rev-vdW-DF2 run on Ru(10-15) with adsorbed CCCHCHC(C)CC (remark: this method missed its lab check) finished: formation energy ΔE_f with respect to gaseous CH4 and H2 = 8.33 eV
r2SCAN+rVV10//rev-vdW-DF2 run on c-C(CH2CH2)CHCHCHCH/Mo(110) (remark: the same calculation in rev-vdW-DF2 missed its lab check) finished: formation energy ΔE_f with respect to gaseous CH4 and H2 = 5.34 eV
optB88-vdW//rev-vdW-DF2 run on cyclo[CH2CH2CH2CH2CH] adsorbed on Rh(111) (remark: the same calculation in rev-vdW-DF2 missed its lab check; some starts fell apart, so it may be short-lived) finished: formation energy ΔE_f with respect to gaseous CH4 and H2 = 3.30 eV
HSE06 run on substitutional N at the O site in amorphous InGaZnO4, O site originally coordinated by two Ga (1.85, 1.86 Å) and one Zn (2.11 Å), Fermi level at the CBM, referenced to ½N2 and ½O2 (remark: a learned potential made the glass; not checked against measurements, and a related check on crystals missed; one site in one model; includes a lasting rearrangement of the glass) finished: formation energy in charge state +1 = 5.16 eV
rev-vdW-DF2 run on Ir(111) with adsorbed SiF (remark: this method missed its lab check) finished: energy of formation from HF(g), SiH4(g) and H2(g) = -3.32 eV